Simulation summary

PBE predicts that trigonal GaAlSb2 (P3m1) has a V/N of 30 A^3/atom.